optB88-vdW//r2SCAN+rVV10 run on pristine W(110), HfI4 adsorbed on a full inhibitor layer of (dimethylamino)trimethylsilane (bound by SiMe3(NMe2) → SiC5H14N* + ½ H2; 2.0 per nm²), less one molecule per cell,, 1.48 nm² supercell (remark: not checked against measurements) finished: molecular adsorption energy (negative if bound) = -4.14 eV
r2SCAN+rVV10 run on bare TiN(100), SiH3(NSi2H6) adsorbed, 1.16 nm² cell (remark: not checked against measurements) finished: molecular adsorption energy (negative if bound) = -1.90 eV
r2SCAN+rVV10 run on pristine Ru(0001), bis(2,4-dimethylpentadienyl)ruthenium adsorbed on a full inhibitor layer of acetylacetone (enol) (bound by Hacac → C5H7O2* + ½ H2; 2.5 per nm²), less one molecule per cell,, 1.57 nm² supercell (remark: not checked against measurements) finished: molecular adsorption energy (negative if bound) = -1.09 eV
r2SCAN+rVV10 run on non-crystalline Si3N4 with 4.3 surface NH2 and 4.3 surface NH per square nanometer, HfCl4 adsorbed on a full inhibitor layer of benzenethiol (bound by PhSH + NH2* → C6H5S* + NH3; 3.4 per nm²), less one molecule per cell,, 1.16 nm² supercell (remark: not checked against measurements; one patch of a glass that a learned potential made; the slab has a lower form) finished: molecular adsorption energy (negative if bound) = -1.36 eV
optB88-vdW//r2SCAN+rVV10 run on bare Mo(110), tetrakis(dimethylamido)hafnium adsorbed on a full inhibitor layer of trimethoxy(propyl)silane (bound by Si(nPr)(OMe)3 → SiC5H13O2* + CH2O* + ½ H2; 2.0 per nm²), 1.54 nm² cell (remark: not checked against measurements) finished: molecular adsorption energy (negative if bound) = -0.98 eV
r2SCAN+rVV10 run on amorphous SiO2 with 4.1 OH per nm², carrying the product of O-H* + Mo(NMe2)4 → O-Mo(NMe2)3* + HNMe2, H2 adsorbed, 1.45 nm² cell (remark: not checked against measurements; one patch of a glass that a learned potential made; the adsorbed molecule has a nearly broken bond; the slab has a lower form) finished: molecular adsorption energy (negative if bound) = -0.18 eV
r2SCAN+rVV10 run on a-HfO2 (6.7 OH/nm²), trichloro(cyclopentadienyl)hafnium adsorbed on a full inhibitor layer of bis(dimethylamino)dimethylsilane (bound by SiMe2(NMe2)2 + H* → SiC4H12N* + C2H7N; 1.7 per nm²), 1.19 nm² supercell (remark: not checked against measurements; one patch of a glass that a learned potential made) finished: molecular adsorption energy (negative if bound) = -0.55 eV
r2SCAN+rVV10 run on a-Al2O3 (7.2 OH/nm²), 1,3-dimethylimidazol-2-ylidene adsorbed, 1.11 nm² supercell (remark: not checked against measurements; one patch of a glass that a learned potential made; the slab has a lower form) finished: molecular adsorption energy (negative if bound) = -1.89 eV
r2SCAN+rVV10 run on pristine Co(0001), HfCl4 adsorbed on a full inhibitor layer of butanal (bound by butanal → C4H7O* + ½ H2; 6.1 per nm²), 1.47 nm² supercell (remark: not checked against measurements) finished: molecular adsorption energy (negative if bound) = -0.36 eV
r2SCAN+rVV10 run on pristine Cu(111), RuO4 adsorbed on a full inhibitor layer of benzotriazole (bound by benzotriazole → C6H4N3* + ½ H2; 4.7 per nm²), 1.48 nm² supercell (remark: not checked against measurements; it binds more strongly between the inhibitors; the adsorbed precursor is ionized, so this holds only at about one per cell) finished: molecular adsorption energy (negative if bound) = -0.75 eV
optB88-vdW//r2SCAN+rVV10 run on Cu2O(100) with 5.6 bridging OH/nm² (model of native copper oxide), MoCl5 adsorbed on a full inhibitor layer of (dimethylamino)trimethylsilane (bound by SiMe3(NMe2) + H* → SiC3H9* + C2H7N; 2.8 per nm²), less one molecule per cell,, 1.43 nm² supercell (remark: not checked against measurements) finished: molecular adsorption energy (negative if bound) = -1.82 eV